Within DFT-r2SCAN, InPd₂Gd₂(100) surface in P4/mbm is found to have a γ_surf of 1.27 J m⁻².
TaTi₄N₄(001) surface in I4/m was studied in DFT-r2SCAN (remark: on (001), next to Ti), where its dissociation barrier of adsorbed H₂ (r2SCAN) equals 0.49 eV, its activation barrier E_a for dissociative adsorption of H₂(g) calculated with the r2SCAN functional equals 0.355 eV and its H₂ dissociation TS energy (r2SCAN) equals 0.36 eV.
Within DFT-r2SCAN, Zr30Sn18Si5Sb in R-3m is found to have a volume of 21.5 Å3/atom.
Within r2SCAN+rVV10, the (010) surface of Dy3Sb2Te in Immm is found to have a γ_surf of 0.73 J m⁻².
Ge₂N₃H in Cmc2₁ was studied in a fit to the RPA's screening (on r2SCAN's bands), where its screening parameter μ equals 1.36 Å⁻¹.
Within DFT-r2SCAN, IrFe₂ in Cmcm is found to have a bulk modulus B_0 of 221 GPa.
Within DFT-PBEsol, AlCu₆Li₃ in P2₁/m is found to have a total magnetic moment per atom of 0.00 μB/atom.
TaGaCa₂O₆ in P2₁/m was studied in DFT-r2SCAN, where its ΔH_f equals -3.02 eV per atom.
Within RPBE, the (11-21) surface of YMgAg in P-62m is found to have a H adsorption energy (RPBE) of -0.777 eV, a ΔE_ads(CO) at the RPBE level of -1.47 eV and a H adsorption energy minus CO adsorption energy (RPBE) of 0.69 eV.
Ga₄GeAs₂Te(110) surface in I4̄2m was studied in r2SCAN+rVV10, where its γ_surf equals 0.77 J m⁻².
Mn4Rh3Ga2 in P-1 was studied in DFT-r2SCAN, where its density equals 8.80 g cm⁻³, its energy above the lowest-energy combination of other phases equals 20 meV per atom, its atomization energy per atom equals 4.37 eV per atom and its DOS(E_F) equals 0.40 per eV per atom.
Within r2SCAN, against HSE06's band edges, interstitial Na in CeNBr in P4/nmm (remark: relaxed again to a c axis 13% longer than its try's) is found to have a donor CTL below the CB minimum of 0.40 eV and a depth ΔE of the deepest defect level from the closer of E_c and E_v of 0.40 eV.
alpha-tantalum hemicarbide was studied in DFT-r2SCAN, where its mean specific surface energy of the Wulff polyhedron equals 2.85 J m⁻², its percentage of total facet area from the dominant form in the equilibrium morphology equals 75 %, its flatness of the Wulff polyhedron equals 1, its equilibrium crystal shape (ECS) elongation equals 1.01, its sphericity Ψ of the equilibrium particle shape equals 0.88 and its energy of formation of a 5 nm nanocrystal equals -0.363 eV per atom.
Within DFT-r2SCAN, ZnBaPF(201) surface in P4/nmm is found to have a γ_surf of 0.66 J m⁻².
Within DFT-r2SCAN, Ti₂HfN(021) surface in Cmmm is found to have a γ_surf of 2.38 J m⁻².
Within DFT-HSE06, FeNi₈Tl₇Na₈F₄₈ in P312 is found to have a volume of 14.1 Å3/atom.